Calculated properties

formula  space group  system  theory  remark  result
added sulfur atom in amorphous Ta₂N  -  lowest-energy site, averaged over cells  r2SCAN  a most stable site has a host atom moved to another place, and a lower one may have been missed; a learned potential made the glass  minimum S–host separation 2.49 Å; S coordination number 6
vapor-phase conversion of NbI₅ and BCl₃ into NbClI₄ and BCl₂I by exchange of ligands  -  -  r2SCAN-D4//ωB97X-D3(BJ)  not checked against measurements  enthalpy of the singlet transition state for step 1 of 2 relative to the separated reactants at 298 K 13.8 kJ mol⁻¹
Hf1 O4 Zr1  #7  complex formed by Y at the Hf position and Sr at the Hf position, polar orthorhombic phase, Hf and Zr in alternate (001) planes, charge 0, spin 1/2, about C1 symmetry, nucleus: Zr with 7 O at 2.06 to 2.23 Å, 2.13 Å from the atom with the most spin  DD-PBE0 on HSE06 geometries  a lower, rearranged state exists; the isotropic part lacks core polarization  anisotropic component (A∥ − A_iso)/2 of the ⁹¹Zr hyperfine tensor -0.45 MHz
β-Si₃N₄(0001) surface terminated with 6.0 Cl and 6.0 NH per nm²  -  etch step Cl2(g) → Cl (near the surface, with no covalent bond to it) + Cl (on the site's own Si), with the surface's Si-Cl parted, which frees Cl, where Cl isn't free, but shares its unpaired electron with Cl, 2.6 Å away (the first reaction of Cl2 near the Si-N back bond (to *N) of (*N)2(*NH)SiCl), surface unit cell of 1.50 nm²  r2SCAN+rVV10  not checked against measurements  pre-reaction adsorption energy, negative for a bound state -0.21 eV; E(product) − E(separated reactants) 1.87 eV
zinc-blende InP  -  Re at the In position, spin magnetic moments of 2 and 1 μB in charge states +2 and +1, respectively  HSE06  such values missed their lab check  ΔE_rel at q = +2, initial geometry q = +1 0.11 eV; S (q = +2, from the q = +1 geometry) 5.3; effective phonon energy ħΩ in charge state +2, along the +2/+1 configuration coordinate 17 meV; ΔE_rel at q = +1, initial geometry q = +2 0.11 eV; S (q = +1, from the q = +2 geometry) 5.3; effective phonon energy ħΩ in charge state +1, along the +2/+1 configuration coordinate 18 meV
3C-SiC  -  N in an interstitial position, spin magnetic moments of 0 and 1 μB in charge states +1 and 0, respectively  DD-r2SCAN + one-dimensional multiphonon theory with HSE06 coupling  the spin is unsure; a lower electronic state was found; such values missed their lab check badly, and real capture can be far faster  direct MPE hole capture cross section at 300 K (initial charge 0) 2.8e-17 cm²
amorphous InGaO_x (In/Ga = 2/1)  -  O atom (neighbours Ga at 1.86 Å (which has 4 O), In at 2.25 Å (5 O), In at 2.35 Å (6 O), In at 2.41 Å (6 O); 2.4 Å from the defect) at an O vacancy (charge 0; the missing O was bonded to 1 In and 2 Ga; nearest metals Ga at 1.7 Å, Ga at 2.0 Å, In at 2.4 Å, In at 2.9 Å and Ga at 3.7 Å)  r2SCAN ΔSCF  not checked against measurements; a learned potential made the glass; it may ionize in a larger cell  oxygen 1s core-level binding energy minus its mean value in the film without defects 0.08 eV
cubic Co1 Si1  #198  B20 structure, [100] uniaxial tensile loading, lateral stresses relaxed to zero  r2SCAN  -  minimum eigenvalue of the acoustic tensor at 20% tensile strain 19.9 GPa
hydrolytic cleavage of the indium–arsenic bond of the InAs model compound In(OH)₂(H₂O)-AsH₂ by H2O in an aqueous medium  -  without additional explicit water molecules, etchant 1 mol L⁻¹, hydrolysis route  DLPNO-CCSD(T)/CBS//B3LYP-D4 plus ωB97M-V/SMD solvation  this method missed its lab check; the change with temperature is unreliable; the metal has fewer neighbors than in many solids, so may react far more easily than its film; the metal may hold too few waters; ωB97M-V's barriers on metals are below measured ones  log10 of the Eyring rate constant per bond (s⁻¹) in pure water at 80 °C -6.5; log10 of the Eyring rate constant per bond (s⁻¹) in pure water at 160 °C -3.9
reaction HCOOH* → HCO* + OH* on Ir(111) precovered with 1.9 hfac per nm²  -  1.61 nm² cell, hfac: hexafluoroacetylacetonate  rev-vdW-DF2  this method missed its lab check on clean surfaces' barriers; any barrier to entering the layer is left out  transition-state energy relative to the gas-phase reactant -0.27 eV
MoO₂Br₂ adsorbed on the Si-terminated Mo₃Si(110) surface pre-covered by 7.4 Br nm⁻²  -  1.35 nm² surface supercell  optB88-vdW//rev-vdW-DF2  the same calculation in rev-vdW-DF2 missed its lab check on clean surfaces; it may split as it lands; it binds differently on the clean surface  adsorption energy penalty vs. the clean surface (positive = weaker binding) 2.84 eV
amorphous InGaZnO4  -  reaction Ga-O + NH3 → Ga-NH2 + H-O of one molecule with one Ga-O bond, at one 1.85 Å bond picked for a low product, with the attacked Ga bonded to 5 O, and the leaving O to 1 Ga and 2 In at angles of 97° and 150° to the bond  rev-vdW-DF2 on r2SCAN+rVV10 geometries  barely checked against measurements; a learned potential made the glass; other bonds change too; probably about 0.2 eV too low, to judge by coupled cluster on molecules; the search is unsure in glasses with a metal; the attacked bond doesn't fully break; includes a lasting rearrangement of the glass  ETS (vs. free gas + empty glass) 1.48 eV